{"compound": "NiY5Se4", "space_group": "I4/m, no. 87", "system": "+1.6% biaxial strain in the (001) plane", "method": "r²SCAN", "cell parameter a [Å]": 9.222, "unit-cell parameter c [Å]": 5.762, "crystal density [g/cm³]": 5.551, "⟨dNN⟩ [Å]": 2.783, "shortest Y nearest-neighbour distance [Å]": 2.674, "first-shell Y bond distance (max.) [Å]": 3.082}
{"compound": "KO", "space_group": "Cmce", "system": "+1.5% uniaxial strain along [100], other dimensions held", "method": "mBJ", "remark": "doubtful", "orientationally averaged effective hole mass (harmonic average) [m_0]": 7.888}
{"compound": "AlAu2Ti", "space_group": "P4/mmm, no. 123", "method": "HSE06", "formation enthalpy [eV per atom]": -0.44}
{"compound": "Ir3Te4", "space_group": "R-3m, no. 166", "system": "+1.6% biaxial strain in the (11-20) plane", "method": "PBEsol", "V/N [A^3/atom]": 23.2}
{"compound": "In3Co", "space_group": "P4_2/mnm, no. 136", "system": "+1.6% biaxial strain in the (100) plane", "method": "PET-MAD-S 1.6 (machine-learned potential)", "energy relative to the unstrained structure [meV/atom]": 3.822, "mean biaxial stress (tension positive) [GPa]": 1.822}
{"compound": "AlGaPd2Zn4", "space_group": "P-6m2, no. 187", "method": "HSE06", "DOS within ~0.2 eV of EF [states/eV per atom]": 0.189}
{"compound": "Ir2PtCoSi5", "space_group": "P3m1, no. 156", "method": "HSE06", "calculated band-gap energy [eV]": 0.00}
{"compound": "BiCd2PSe6", "space_group": "Cmc2_1, no. 36", "method": "PBEsol", "formation enthalpy [eV per atom]": -0.22}
{"compound": "Cu3SbS4", "space_group": "P-43m, no. 215", "method": "PBEsol", "DOS within ~0.2 eV of EF [states/eV per atom]": 0.470}
{"compound": "In3Cu2Ag4Au3", "space_group": "P3m1, no. 156", "method": "r²SCAN", "formation enthalpy [eV per atom]": 0.05}
{"compound": "Ga2In2PSb3", "space_group": "P4mm, no. 99", "method": "HSE06", "calculated band-gap energy [eV]": 0.00}
{"compound": "Ta5ZrB6", "space_group": "C2/m, no. 12", "method": "PBEsol", "calculated band-gap energy [eV]": 0.00}
{"compound": "Pt4Cu3AgAs8", "space_group": "P-3m1", "method": "r²SCAN", "V/N [A^3/atom]": 17.7}
{"compound": "WC", "space_group": "P4/nmm, no. 129", "method": "PBEsol", "reflectance at 589 nm [%]": 64.30, "n(589 nm)": 2.260, "n(193 nm)": 2.452}
{"compound": "InNi4", "space_group": "Imma, no. 74", "method": "HSE06", "DOS within ~0.2 eV of EF [states/eV per atom]": 0.354, "spin polarization near EF [%]": -27.23, "max. atomic spin moment ms [μB]": 0.867}
{"compound": "Pt3V4Ti", "space_group": "Cmmm, no. 65", "method": "PBEsol", "DOS within ~0.2 eV of EF [states/eV per atom]": 1.060}
{"compound": "Co4SiGe", "space_group": "Pmc21", "method": "r²SCAN", "total magnetic moment per atom [μB per atom]": 0.52}
{"compound": "C16H14IN3Te2", "space_group": "P1, no. 1", "method": "r2SCAN+D3(BJ)", "crystal density [g/cm³]": 2.345, "⟨dNN⟩ [Å]": 1.239, "cell parameter a [Å]": 4.254, "unit-cell parameter b [Å]": 7.930, "unit-cell parameter c [Å]": 13.60, "average distance from the Te site to its 2 nearest neighbors [Å]": 2.121}
{"compound": "AlZr7N2", "space_group": "Fm-3m, no. 225", "method": "BEEF-vdW", "Voigt-Reuss-Hill Poisson ratio ν_VRH": 0.312, "aggregate compressional wave velocity VP [km s⁻¹]": 5.920, "S-wave velocity of the polycrystalline material [km s⁻¹]": 3.096, "elastic-constant Debye temperature TD [K]": 389.5}
{"compound": "AgPd5", "space_group": "C2/m, no. 12", "system": "+1% biaxial strain in the (001) plane", "method": "r2SCAN+D3(BJ)-ATM", "V/N [A^3/atom]": 15.3}
{"compound": "CaLu2O4", "space_group": "Fd-3m", "method": "TPSS", "conduction-band effective mass [m_0]": 0.38}
{"compound": "Sn2AgAuCu", "space_group": "P3m1, no. 156", "method": "PET-OMat-S (machine-learned potential)", "V/N [A^3/atom]": 21.0}
{"compound": "ZnAu2O4", "space_group": "Fd-3m, no. 227", "method": "r²SCAN", "crystal density [g/cm³]": 9.587, "⟨dNN⟩ [Å]": 2.068, "cell parameter a [Å]": 8.984}
{"compound": "β1-Ni3Si", "system": "+2.4% shear strain between [110] and [001]", "method": "PET-OMAD-S (machine-learned potential)", "energy relative to the unstrained structure [meV/atom]": 2.488, "τ [GPa]": 3.164}